Computed values

Nb1 Rh1 (No. 221), at the lattice parameters of MnRh | HSE (remark: without LO-TO splitting) | highest optical phonon frequency at Γ: 74 cm^-1
Pb3 Se1 Sn2 Te4 (No. 166), +0.8% equibiaxial strain in (11-20) | r²SCAN (remark: without LO-TO splitting) | highest optical phonon frequency at Γ: 135 cm^-1